perturbation theory (r²SCAN) predicts that Heusler Fe2SiTi (temperature: 900, bands: hse06, carriers: holes, doping: 19) has an electronic permittivity, as AMSET was given it of 25.5.
perturbation theory (r²SCAN) gives HgS (Pnma) (temperature: 600, bands: hse06, carriers: electrons, doping: 19) an electronic permittivity, as AMSET was given it of 6.3.
perturbation theory (r²SCAN) predicts that AsSbTe3 (C2/m) (temperature: 600, bands: hse06, carriers: electrons, doping: 19) has an electronic permittivity, as AMSET was given it of 33.8.
perturbation theory (r²SCAN) gives rutile GeO2 an electronic permittivity, as AMSET was given it of 4.0.